Calculated properties

crystal  symmetry  system  theory  specific surface energy [J m-2]
CaMnB4(111) surface  Cmmm, no. 65  -  r²SCAN  2.10
Cu4SiS5(101) surface  I-4, no. 82  -  r²SCAN  0.54
AgCdAuGeTe4(001) surface  I-4, no. 82  -  r²SCAN  0.28
ZnSi2S  R3m  (11-20) surface  r2SCAN+rVV10  1.18